Computed values

PET-OMat-S (machine-learned potential) run on TaNbCo4Al6 (I4/mmm, tetragonal), on the lattice of TaNbRh4Al6 finished: lowest zone-centre optic mode frequency (negative when imaginary) = 99.27 cm-1
HISS run on MgCd2HgTe4 (P-42m), at 2 GPa finished: lowest zone-centre optic mode frequency (negative when imaginary) = 26.42 cm-1
DFT-r2SCAN run on RbIn2BiI6 (R3) finished: lowest zone-centre optic mode frequency (negative when imaginary) = 22.43 cm-1
DFT-r2SCAN run on LuAl (Pm-3m, cubic), -1.6% uniaxial strain along [001] (remark: doubtful: the differences between the cells may be largely numerical noise or rounding) finished: lowest zone-centre optic mode frequency (negative when imaginary) = 234.4 cm-1